C15H14BrN2O3V in Pc, No. 7 | r2SCAN+rVV10 | electron mass (along c) 14 m_e | electron mass (along b) 46 m_e
FFrI2 in P4/mmm, No. 123 | hybrid DFT (HSE06) | calculated least direct gap 2.26 eV | calculated band gap with spin-orbit coupling 1.91 eV | calculated least direct gap with spin-orbit coupling 1.91 eV
SbTe3Y4 in Pm-3m, No. 221 | r2SCAN+rVV10 | interband ε2 (3 eV) 5.2 | interband ε2 (5 eV) 8.8
CuZr3 in Cmcm, No. 63 | DFT (r2SCAN) | resistivity times mean free path along worst axis 21.9 ×10⁻¹⁶ Ω m²